crystal, space group, functional, elastic stiffness c44 [GPa], Poisson's ratio νH in the Hill approximation, polycrystalline longitudinal sound velocity [km/s], polycrystalline transverse sound velocity [km/s], elastic-constant Debye temperature TD [K]
aluminum selenide (Al2Se3), No. 109, MACE-MPA-0 (machine-learned potential), 13.32, 0.299, 3.498, 1.871, 203.9